DFT results

[r2SCAN meta-GGA] La5Rh2Bi in Fmmm: cell parameter a = 11.60 Å, b = 11.60 Å, lattice parameter c = 14.08 Å
[r2SCAN meta-GGA] lanthanum tin oxide La₅Sn₃O in #69, O-site F, 1 in 4: cell parameter a = 12.32 Å, b = 12.33 Å, lattice parameter c = 14.57 Å, average distance from the dopant site to its 4 nearest neighbors = 2.502 Å, ΔV/V (per-atom volumes) = -0.239 %